Q: What does r²SCAN+rVV10 give for MoF6 adsorbed on amorphous Al2O3 with 7.2 F per nm² (coverage 0.90 per nm², intact) (remark: one small patch, and a learned potential made the glass; the surface is metastable, as it has a lower form; at best metastable, as a reacted form is lower in r2SCAN+rVV10)?
A: The length of the shortest adsorbate-to-surface F-Al bond is 1.95 Å and the largest Δd(Mo-F) on adsorption is 0.118 Å.